Computed values

| Compound | Space group | System | Theory | Remark | Result |
|---|---|---|---|---|---|
| Ni₃Y | C2/m | substitutional lutetium impurity at the yttrium site (16-fold site), 1 in every 9 substituted | r2SCAN meta-GGA | doubtful: two programs disagree under PBEsol | net spin magnetization integrated over the cell 5.835 Bohr magnetons |
| GaSc₃O | - | (110) thin film, ≈13-Å-thick layer with the outermost Sc substituted by Bi, indices in the ordered crystal's lattice basis | HSE06 hybrid DFT | - | computed bandgap energy 0.00 eV |
| Pt₂W₃Cr₃ | R32 | - | optB86b-vdW | doubtful: it includes the strain energy of another functional's geometry | energy of mixing ΔE_mix (reference states: Cr₃Pt and W₃Pt, both in space group Pm3̄n) -7.480 meV/atom |
| GaCuZrSe₃(010) | Cmcm | film thickness 13.4 Å | HSE06 hybrid DFT | - | computed bandgap energy 1.08 eV |
| PtRu₆Ta₅(001) | Immm | film thickness 19.0 Å | DFT (PBEsol) | - | mean density of states in a window of roughly ±0.2 eV centred on EF 0.623 states/eV per atom |
| Al₂GaN₂P | P3m1 | substitutional lead impurity at the aluminum site (site 3 of 4), 1 in every 16 substituted | DFT-LDA | - | mean density of states in a window of roughly ±0.4 eV centred on EF 0.098 states/eV per atom |
| BaCa2Au2 | Cmc21 | (110) surface, 8.3 Å film | r2SCAN+SOC | - | computed bandgap energy 0.00 eV |
| Al₂Pt₃La(110) | Cmcm | film thickness 6.3 Å | SCAN+rVV10 | doubtful: it includes the strain energy of another functional's geometry | E_surf 1.81 J m⁻² |